At the DFT (PBEsol) level, CoCu(112̄0) (P6̄m2, No. 187) (5.0 Å film) shows a magnetic moment of 0.88 μB/atom.